With LC-ωPBE, we obtain for a neutral missing Ba atom (v_Ba) in barium lanthanum ruthenium oxide (Ba2LaRuO6) in R-3, no. 148 (30-atom cell) (remark: not the ground state) a calculated gap between filled and empty levels of 4.774 eV, a net spin moment of the cell of 7 μB and a largest spin moment on one atom of 1.991 μB.
Calculations on Bi incorporated on the Pb sublattice in rhombohedral La<sub>2</sub>PbTiO<sub>6</sub> in R3, No. 146 (1 in every 4 substituted) with HSE06 yield a calculated gap between filled and empty levels of 1.705 eV, a net spin moment of the cell of 1 μB and a largest spin moment on one atom of 0.177 μB.
With r²SCAN+D3(BJ), we obtain for As substituting for Te (site 2 of 5) in Sb4SeTe5 in R3m (20% As) a calculated gap between filled and empty levels of 0.000 eV.
With r2SCAN, we obtain for Cd substituting for V in MgVO3 in Cmcm (1 in 8) a calculated gap between filled and empty levels of 0.533 eV.
With HSE06, we obtain for Re incorporated on the Si sublattice in 2H-silicon carbide (1 in every 36 substituted) a calculated gap between filled and empty levels of 0.000 eV, a net spin moment of the cell of 1 μB and a largest spin moment on one atom of 0.888 μB.
With TPSS, we obtain for monoclinic ordered PbSe<sub>0.5</sub>Te<sub>0.5</sub> in P2/m, No. 10 a calculated gap between filled and empty levels of 0.512 eV.
With HSE06, we obtain for monoclinic Hg<sub>7</sub>Se<sub>3</sub>Te<sub>4</sub> in Cm, No. 8 a calculated gap between filled and empty levels of 0.041 eV.
Calculations on Se incorporated on the F sublattice in tetragonal potassium tetrafluorobromate in I4/mcm, No. 140 (1 in every 16 substituted) with r²SCAN+rVV10 yield a calculated gap between filled and empty levels of 1.168 eV.